Calculated properties

Compound & Symmetry & Theory & Result \\
\hline
Sc$_{6}$GeAs$_{3}$S$_{2}$ & C2/m & r²SCAN & electrons per atom (filled shells, Sc 3d) 1.8; band centre from the Fermi level (filled shells, Sc 3d) -2.98 eV; electrons per atom (filled shells, Ge 4s) 1.4; band centre from the Fermi level (filled shells, Ge 4s) -8.46 eV; electrons per atom (filled shells, Ge 4p) 3.4; band centre from the Fermi level (filled shells, Ge 4p) -1.90 eV \\
La$_{2}$Al$_{2}$Ge & Cmcm & r²SCAN & electrons per atom (filled shells, La 5d) 2.2; band centre from the Fermi level (filled shells, La 5d) -1.65 eV; electrons per atom (filled shells, La 4f) 0.1; band centre from the Fermi level (filled shells, La 4f) -1.47 eV; electrons per atom (filled shells, Al 3p) 2.2; band centre from the Fermi level (filled shells, Al 3p) -2.31 eV \\